Calculated properties

Cleavage along a (100) plane doped with Be at Mo sites in Mo (Im-3m) (Γ_Be = 2.52 nm⁻² (1 per 4 primitive 2D cells), cell charge q = 0, cleaved between atomic planes spaced by 1.58 Å) was studied in PBEsol on rescaled r²SCAN geometries (remark: not checked against measurements; may be of another magnetic state), where its change in work of separation per Be solute atom vs. the undoped crystal, without surface relaxation equals -1.43 eV, its σ_max of the rigid traction–separation curve (estimated at the r²SCAN peak position) equals 40.7 GPa and its estimated change in peak cohesive stress (σ_max − σ_max,pure)/σ_max,pure at the r2SCAN peak-traction opening equals -3.6 %.